Calculations on the (101) tetragonal FeCo5 surface (P4/mmm) (14.3 Å thick film) with GGA-PBEsol yield a density of electronic states g(E) within roughly 0.2 eV on either side of the Fermi level of 1.052 states/eV per atom, a spin polarization near the Fermi level of -65.90 % and a highest spin magnetic moment among all atomic sites of 2.692 μB.
Calculations on a neutral selenium-site vacancy in scheelite-type calcium selenate (supercell of 24 atoms) with HSE06@PBE yield a theoretical energy gap between occupied and unoccupied states of 2.475 eV, a net magnetic moment of the simulation cell (spin only) of 2 μB and a highest spin magnetic moment among all atomic sites of 0.347 μB.
With rev-vdW-DF2, we obtain for an atomically thin sheet of triclinic ZrS2Br2 (P-1) (4-layer stack) (remark: doubtful: the cell may not be fully relaxed) a directionally averaged hole effective mass (harmonic mean) of 2.340 mₑ.
Calculations on tetragonal Mg9InGa2 (P4/mmm) with HSE yield a ΔHf of -0.08 eV/atom.
With OFR2, we obtain for an arsenic substitutional on nitrogen (next to 3 Ta and 2 Y) in orthorhombic YTa2N4 (Cmcm) (on 1 of 24 sublattice sites) (remark: doubtful: it includes the strain energy of another functional's geometry) a substitution energy of 4.90 eV.
Calculations on a (110)-oriented slab of Hf5RuRh4 (~9 Å thick, outermost Rh replaced by Co) with GGA-PBEsol yield a work function φ of 4.01 eV.
With GGA-PBEsol, we obtain for tetragonal AuAg2Sn (I-4m2) a frequency of the lowest Γ-point optical mode (negative values denote imaginary frequencies) of 80.03 cm^-1.
With LAK, we obtain for tetragonal GeSi3 (P-4m2) a theoretical max. energy gap near EF of 1.008 eV and a theoretical energy gap between occupied and unoccupied states of 1.008 eV.
With PET-MAD-S 1.6 (machine-learned potential), we obtain for the (100) orthorhombic Nb3MoCN2 surface (Immm) (4.4 Å thick film) a γ_surf of 1.61 J/m^2.
Calculations on neutral aluminum on the phosphorus site in trigonal GaAlPAs (P3m1) (supercell of 36 atoms) with AK13 yield a highest spin magnetic moment among all atomic sites of 0.190 μB.
With HSE, we obtain for the (110) tetragonal FeCo4Ga5 surface (P4/mmm) (8.0 Å thick film) a density of electronic states g(E) within roughly 0.2 eV on either side of the Fermi level of 0.216 states/eV per atom, a spin polarization near the Fermi level of 1.35 % and a highest spin magnetic moment among all atomic sites of 2.983 μB.
With r²SCAN, we obtain for a neutral selenium-site vacancy (site 1 of 5) in a sheet of TiSn4Se10 (30-atom host supercell, chemical potentials taken from the elemental phases) a ΔEf of 1.16 eV.